As dangling bond (backed by one Al, one Ga and one In) with added Cl near the interface of Al2O3 on As-terminated In0.5Ga0.5As(001), in the In0.5Ga0.5As layer, 0.8 Å from its lower arsenic-terminated (001) boundary with Al2O3 (interface 2) | DFT-HSE06 (remark: one site in one model; one charge is only metastable; a lower structure may be missing; the passivant doesn't stay bonded at the defect; the defect moves or rebonds away from this site; a nearby site is lower; a lower state of another sort isn't counted; this method missed its lab check) | E(0/-1) − E_V, with E_V of In0.5Ga0.5As: -0.13 eV